First-principles data

Within WC, BiGa₆O₁₄P (R3m, #160) (remark: doubtful: it includes the strain energy of another functional's geometry) is found to have an excess enthalpy over a mechanical mixture of R3m Ga₃PO₇ and R3m Ga₃BiO₇ of 19.08 meV atom⁻¹.